r2SCAN meta-GGA predicts that PdCrO2 [C2/m] (+3% uniaxial strain along [010]) has a magnetic moment of 0.00 μB per atom.

r2SCAN meta-GGA predicts that Ni (nickel) [Fm-3m] (opposite spins on successive (111) layers) has a magnetic moment of 0.00 μB per atom. Measurements on Ni (Fm-3m) find a saturation moment per atom of 0.606 μB (extrapolated to 0 K).

vdW-DF2 predicts that trigonal MnBi2Se4 has a magnetic moment of 0.71 μB per atom.

r2SCAN meta-GGA predicts that Fe3Co2Ni [P4/mmm] has a magnetic moment of 2.24 μB per atom.

r2SCAN meta-GGA gives Sr3NiSi2O8 [C2/c] a magnetic moment of 0.14 μB per atom.

DFT (PBE) gives K2NiF4-type distrontium ruthenate (applied [100]–[001] shear of +2.25%) a magnetic moment of 0.04 μB per atom.

BLYP gives Fe2Si (diiron silicide) [P63/mmc] (using the Fe2Ge cell parameters) a magnetic moment of 1.13 μB per atom.

vdW-DF predicts that Co3TlN [Pm-3m] (spins ferromagnetic) has a magnetic moment of 0.60 μB per atom.

PBE+rVV10L+U predicts that rhombohedral vanadium sesquioxide (at 15 gigapascals) has a magnetic moment of 0.80 μB per atom.

r2SCAN meta-GGA predicts that SrCuNiF6 [P-31c] has a magnetic moment of 0.11 μB per atom.

rSCAN gives MgCdCr4Se8 [F-43m] (ferromagnetic) a magnetic moment of 0.86 μB per atom.

DFT (PBEsol) predicts that Co3Fe [P-6m2] has a magnetic moment of 1.85 μB per atom.